Ag5In2Ga4 (space group C2/m); r²SCAN; real part of the dielectric function at 633 nm: -24; Im(ε) at 633 nm: 22
Y5NiZn4 (space group P4/mmm); r²SCAN; real part of the dielectric function at 633 nm: 1.4; Im(ε) at 633 nm: 14
La2Ni4AuSn3 (space group P-4m2); r²SCAN; real part of the dielectric function at 633 nm: -4.7; Im(ε) at 633 nm: 15
Mg2AgAl (space group Pmmm); r²SCAN; real part of the dielectric function at 633 nm: -34; Im(ε) at 633 nm: 22
SrMg10Ag2 (space group Fmmm); r²SCAN; real part of the dielectric function at 633 nm: -20; Im(ε) at 633 nm: 14
TaMoPt2 (space group I4/mmm); r²SCAN; real part of the dielectric function at 633 nm: 0.00; Im(ε) at 633 nm: 34
Ba2Au3Sb (space group Fmmm); r²SCAN; real part of the dielectric function at 633 nm: -1.1; Im(ε) at 633 nm: 13
Ca2TiIr4Si3 (space group P-4m2); r²SCAN; real part of the dielectric function at 633 nm: 4.6; Im(ε) at 633 nm: 17